At the rev-vdW-DF2 level, a 2D form of tetragonal Fe2PBr (P4mm) (1 layer) shows a D(E) averaged from about 0.2 eV below to about 0.2 eV above EF of 0.689 states/eV per atom, a spin polarization around the Fermi energy of -3.59 % and a largest local magnetic moment (spin contribution) of 2.314 μ_B.

According to PBEsol, the (11-20) beta-NaS surface (11.3 Å film) (remark: doubtful: it includes the strain energy of another functional's geometry) has a surface energy γ of 0.41 J m⁻².